First-principles data

compound & space group & system & theory & volume [Å³ per atom] \\
\hline
MgBi2TiS6 & R3 & - & PET-OMat-S (machine-learned potential) & 23.2 \\
HfZrSi2O8 & C222 & uniaxially strained by -0.5% along [100] & GGA-PBE & 11.6 \\
CuAu-ordered In0.5Ga0.5P & P-4m2 & - & vdW-DF2 & 25.7 \\
HfTaNb2Si4 & Pmmm & pressure: 10 GPa & GGA-PBE & 15.3 \\
WMoS2Se2 & P-6m2 & +1.5% biaxial strain in the (0001) plane & r2SCAN+rVV10 & 19.8 \\
V7Co6B2C6 & P6/m & - & GGA-PBE & 9.7 \\
Sc5InN6 & C2/m & - & PET-OMAD-S (machine-learned potential) & 11.4 \\
NbMoN2 & P-3m1 & pressure: 15 GPa & SCAN & 9.9 \\